1. tetragonal RbCuGeS$_3$ (No. 103): hybrid DFT (HSE06) theoretical direct gap E$_g$^dir 2.94 eV, density ρ 3.26 g/cc, energy above the lowest-energy combination of other phases 16 meV per atom
2. monoclinic ordered Hf$_{0.5}$Ti$_{0.5}$O$_2$ (No. 14): DFT (r2SCAN) theoretical direct gap E$_g$^dir 3.23 eV